Computed values

Li$_{2}$LaIn (Fm$\bar{3}$m) / r²SCAN / resistivity ρ at 300 K: 80.1 μΩ·cm
NaSb$_{7}$Te$_{2}$ (R$\bar{3}$m) / r²SCAN+rVV10 / crystal density: 6.28 g/cm^3 / formation energy ΔE$_{cp}$ relative to the most competing phases: 88 meV per atom / cohesive energy: 2.70 eV atom⁻¹ / total DOS at the Fermi energy: 0.17 per eV per atom
LaMg$_{2}$I$_{7}$ (C2/m) / HSE06+D3 / calculated band gap: 2.59 eV
hexagonal KTi3Bi5 (No. 191) / r²SCAN / crystal density: 7.53 g/cm^3 / formation energy ΔE$_{cp}$ relative to the most competing phases: -24 meV per atom / cohesive energy: 3.25 eV atom⁻¹ / total DOS at the Fermi energy: 0.57 per eV per atom
3R beta-copper(I) thiocyanate / r²SCAN+rVV10 / formation energy from the elements: 0.14 eV atom⁻¹
Ca$_{2}$Cd$_{2}$P$_{2}$Te (R$\bar{3}$m) / r²SCAN+rVV10 / net magnetic moment μ: 0.00 μB/atom
TlSe$_{3}$Cl (P2/c) / r²SCAN+rVV10 / crystal density: 5.50 g/cm^3 / formation energy ΔE$_{cp}$ relative to the most competing phases: 49 meV per atom / cohesive energy: 2.79 eV atom⁻¹
La2ReO5(CN) (Pm) / r²SCAN+rVV10 / V/N: 14.1 Å3/atom
ZrCuGeSb (P4/nmm) / PBE / net magnetic moment μ: 0.00 μB/atom
LaAg(CO$_{3}$)$_{2}$ (R3) / r²SCAN / formation energy from the elements: -1.93 eV atom⁻¹
LaInTe2 (R-3m) / derived from perturbation theory for the dielectric response (r²SCAN) / highest principal index of refraction: 3.22 / average Born effective charge of In: 2.48 e
AgScS2 (P-3m1) / r²SCAN+rVV10 / formation energy from the elements: -1.44 eV atom⁻¹
V2IrB2 (P4/mbm) / r²SCAN (remark: the magnetic order is undecided) / net magnetic moment μ: 0.13 μB/atom
CsPt$_{3}$Pb$_{4}$ (R$\bar{3}$m) / r²SCAN / formation energy from the elements: -0.29 eV atom⁻¹
LiBiNb$_{2}$O$_{7}$ (Aem2) / HSE06 (remark: without LO-TO splitting) / highest Γ-point phonon frequency: 983 1/cm
L21 Ru$_{2}$MnGa / r²SCAN, from the Fermi surface / mean plasma energy ħω_p: 2.99 eV